Computed values

When Co3PtGe2Si2 [Pm] is calculated with PBEsol, the V/N is 12.9 Å³ per atom.
When ordered In0.25Ga0.75As [Amm2] is calculated with PBE, the V/N is 25.2 Å³ per atom.